compound	space group	case	theory	remark	result	measured
HfW$_3$N$_2$	P4mm	-	r2SCAN	-	a 3.105 Å; lattice constant c 7.825 Å	-
Gd7RuI12	R-3	Br substituting for I (site 2 of 2), 4.17% Br	PBEsol	-	a 15.46 Å; lattice constant c 10.64 Å; average nearest-neighbor distance at the 3-coordinate dopant site 2.935 Å; change in cell volume per atom -0.274 %	-
Ac2SeTeH2	P-3m1	-	HSE06	-	a 4.339 Å; lattice constant c 8.627 Å; crystallographic density D$_x$ 7.821 g/cm3; mean nearest-neighbour distance 2.771 Å; average bond length from Te to its 12 closest atoms 3.383 Å	-
MgHfZrZn	P4mm	Ta at the Hf position, 1 out of 8	r2SCAN	-	a 3.100 Å; lattice constant c 8.301 Å; average nearest-neighbor distance at the 12-coordinate dopant site 3.118 Å; change in cell volume per atom -1.187 %	-
Nb8Fe	Fmmm	-	r2SCAN	-	a 4.576 Å; unit cell dimension b 9.791 Å; lattice constant c 13.73 Å; crystallographic density D$_x$ 8.626 g/cm3; mean nearest-neighbour distance 2.740 Å; minimum nearest-neighbour distance 2.738 Å	-
Nb3Au2	I4/mmm	Cr substituting for Nb (next to 5 Au and 9 Nb), 1 in 15	PBEsol	-	a 3.358 Å; lattice constant c 15.15 Å; average nearest-neighbor distance at the 14-coordinate dopant site 2.979 Å; change in cell volume per atom -1.058 %	-
La$_4$GeTe$_3$	Cmmm	-	r2SCAN	-	a 9.182 Å; unit cell dimension b 12.92 Å; lattice constant c 4.539 Å	-
CaPtP	P$\bar{6}$m2	Ag at the Pt position, Ag doping level: 12.5%	r2SCAN	-	a 4.069 Å; lattice constant c 4.201 Å; average nearest-neighbor distance at the 3-coordinate dopant site 2.452 Å; change in cell volume per atom 0.657 %	-
K2SrSnBr6	R3	-	r2SCAN	-	a 8.034 Å; lattice constant c 20.38 Å	-
BiSb$_2$GaTe$_6$	P1	-	r2SCAN+D3(BJ)	-	a 4.291 Å; unit cell dimension b 7.256 Å; lattice constant c 10.84 Å	-
Ta$_2$Pt$_9$In	P4/mmm	Mo at the Ta position, 1 out of 4	r2SCAN	-	a 3.983 Å; lattice constant c 11.97 Å; average nearest-neighbor distance at the 12-coordinate dopant site 2.804 Å; change in cell volume per atom -0.172 %	-
Ta$_2$NbV$_3$N$_6$	P$\bar{6}$	-	r2SCAN	-	a 5.061 Å; lattice constant c 5.656 Å	-
cubic La$_2$O$_3$	Ia$\bar{3}$	-	r2SCAN	-	a 11.38 Å	a = 11.327 Å (cubic)
LaPd$_7$	Fm$\bar{3}$m	-	r2SCAN	-	a 8.097 Å	-
La$_4$In$_2$O	I4/mmm	-	r2SCAN	-	a 4.928 Å; lattice constant c 17.46 Å	-
Sr$_3$Cu$_2$Ga$_7$	C2/m	Ni at the Cu position, 1 out of 6	r2SCAN	-	a 9.800 Å; unit cell dimension b 5.661 Å; lattice constant c 9.264 Å; average nearest-neighbor distance at the 6-coordinate dopant site 2.510 Å; change in cell volume per atom -0.334 %	-
IrCo2	C2/m	-	PBEsol	-	a 9.264 Å; unit cell dimension b 2.606 Å; lattice constant c 6.038 Å; crystallographic density D$_x$ 14.65 g/cm3; mean nearest-neighbour distance 2.479 Å; interaxial angle β in the conventional cell 105.3 degrees	-
ScFeSi	P4/nmm	-	r2SCAN	-	a 3.935 Å; lattice constant c 5.978 Å	-
Hf$_2$TiV$_2$S$_{10}$	P$\bar{3}$m1	Nb at the vanadium position, 1 out of 6	r2SCAN+rVV10	-	a 3.475 Å; lattice constant c 28.79 Å; average nearest-neighbor distance at the 6-coordinate dopant site 2.469 Å; change in cell volume per atom 1.214 %	-
CoCu3Al5	C2	-	PBEsol	-	a 5.628 Å; unit cell dimension b 5.632 Å; lattice constant c 8.969 Å	-
Au$_5$Zn$_4$Al	P4/mmm	-	r2SCAN	doubtful: the k-mesh, or the interpolation on it, may be too coarse	a 3.172 Å; lattice constant c 15.59 Å	-
stannite Cu$_2$ZnSnS$_4$	-	Be at the Zn position, 1 out of 4	r2SCAN	-	a 5.361 Å; lattice constant c 10.82 Å; average nearest-neighbor distance at the 4-coordinate dopant site 2.168 Å; change in cell volume per atom -1.886 %	-
Si	C2/m	substitutional Al dopant (site 1 of 4), Al doping level: 3.12%	r2SCAN	-	a 13.88 Å; unit cell dimension b 3.863 Å; lattice constant c 6.341 Å; average nearest-neighbor distance at the 4-coordinate dopant site 2.439 Å; change in cell volume per atom 0.697 %	-
TaAs$_2$	C2/m	Zr at the Ta position, Zr doping level: 6.25%	r2SCAN	-	a 9.379 Å; unit cell dimension b 3.419 Å; lattice constant c 7.833 Å; average nearest-neighbor distance at the 11-coordinate dopant site 2.906 Å; change in cell volume per atom 0.641 %	-